Formula & Space group & System & Functional & Remark & Substitution energy [eV] \\
\hline
Bi5HfLa3 & P6_3/mcm, hexagonal & Y dopant on a La site, 1 in 12 & vdW-DF & doubtful: it includes the strain energy of another functional's geometry & 0.60 \\
YCu6O8Cl & Fm-3m & Zn substituting for Cu, 1 in 12 & r2SCAN+rVV10 & - & -1.37 \\
InPtBa2O6 & Fm-3m, cubic & N dopant on an O site, 1 in 24 & r2SCAN & - & 4.14 \\
Zr2ScP & Cmcm, orthorhombic & B dopant on a P site, 1 in 6 & HSE06 & - & 2.72 \\
Al2B3N5 & Imm2, orthorhombic & Ge dopant on a B site (site 2 of 2), 1 in 15 & LDA & doubtful: it includes the strain energy of another functional's geometry & 4.22 \\
Zr5Si3 & Fmmm, orthorhombic & Ge dopant on a Si site (9-fold site), 1 in 12 & HSE06 & - & 0.21 \\
GaLaCaSi & Amm2, orthorhombic & Sn dopant on a Si site, 1 in 7 & SevenNet-l3i5 (machine-learned potential) & - & -0.15 \\
4H-SiC & - & Cd dopant on a Si site (site 2 of 2), 1 in 16 & HSE06 & doubtful: it includes the strain energy of another functional's geometry & 6.61 \\
InCu8Mg3 & P3m1, trigonal & Sn dopant on a Mg site (next to 12 Cu, 1 In and 3 Mg), 1 in 9 & PBEsol & - & 0.23 \\
Ba2PdZn4Ge3 & C222 & In substituting for Zn (site 1 of 3), 1 in 12 & HSE06 & doubtful: it includes the strain energy of another functional's geometry & 0.09 \\
Mg2GeO4 & Fd-3m & Pb substituting for Ge, 1 in 8 & LDA & doubtful: it includes the strain energy of another functional's geometry & 3.32 \\
stannite SnHgCu2Se4 & I-42m, tetragonal & Pt dopant on a Sn site, 1 in 4 & r2SCAN-L & - & 1.54 \\
Pb3MgS4 & C2/m, monoclinic & Ga dopant on a Mg site, 1 in 6 & PBEsol & - & 2.39 \\
MAX-phase GaTa2C & - & Pd dopant on a Ta site, 1 in 16 & r2SCAN+SOC & doubtful: it includes the strain energy of another functional's geometry & 2.12 \\
Ni7PdGe4 & Pm, monoclinic & Cu dopant on a Ni site (site 2 of 7), 1 in 14 & r2SCAN & - & 0.57 \\
ordered In0.6Ga0.4P0.4Sb0.6 & C2, monoclinic & Zn dopant on a Ga site, 1 in 6 & LDA & doubtful: it includes the strain energy of another functional's geometry & 0.62 \\
open-framework Si (Si24) & Cmcm & Re substituting for Si (site 2 of 3), 1 in 36 & r2SCAN & - & 3.11 \\
MgCo6AsP3 & P-6m2 & Fe substituting for Co (4-fold site), 1 in 18 & r2SCAN & doubtful: the cells may be in different spin or electronic states, so their differences needn't come from the stated change & 0.14 \\
Ag2Cu7 & R-3 & Au substituting for Cu (next to 6 Ag and 6 Cu), 1 in 28 & r2SCAN & - & -0.02 \\
RhPtCu6 & P4/mmm & Pd substituting for Rh, 1 in 4 & HSE06 & - & -0.87 \\
Ca6As3O2 & Fmmm, orthorhombic & Sb dopant on an As site (8-fold site), 1 in 9 & r2SCAN & - & 0.77 \\
ordered In0.75Ga0.25Te0.25Se0.75 & Cm, monoclinic & S dopant on a Te site (next to 3 In), 1 in 6 & SOGGA11 & doubtful: it includes the strain energy of another functional's geometry & -0.73 \\
LaCrO3 & R-3c & Pb substituting for La, 1 in 8 & r2SCAN & - & 7.17 \\
Ba4O3 & P-43m & Cs substituting for Ba, 1 in 16 & r2SCAN & - & 1.22 \\
ordered Mg0.2Zn0.8Sc & P4/mmm, tetragonal & Ta dopant on a Sc site (site 3 of 3), 1 in 20 & r2SCAN & - & 1.52 \\
BaSiP2O8 & C2/m, monoclinic & Sn dopant on a P site, 1 in 8 & r2SCAN+D3(BJ) & - & 7.31 \\
ordered ZnS0.75Se0.25 & Pmc2_1, orthorhombic & B dopant on a Zn site (site 2 of 4), 1 in 16 & r2SCAN & - & 3.96 \\
Ba4Ta2O9 & P63/m & Re substituting for Ta, 1 in 4 & rMS-RPBEl & doubtful: it includes the strain energy of another functional's geometry & 6.08 \\
Sc10Ge4N3 & I4/mmm, tetragonal & F dopant on a N site (site 1 of 2), 1 in 6 & r2SCAN & - & 0.73 \\
Y5Te & P4/mmm, tetragonal & P dopant on a Te site, 1 in 4 & PET-OMAD-S (machine-learned potential) & - & 0.17 \\
Al16Ni7Ti6 & Fm-3m, cubic & Fe dopant on a Ni site (site 1 of 2), 1 in 7 & PBEsol & - & 0.45 \\
tetragonal SrTiO3 & I4/mcm & Y substituting for Sr, 1 in 8 & r2SCAN+rVV10 & - & -0.38 \\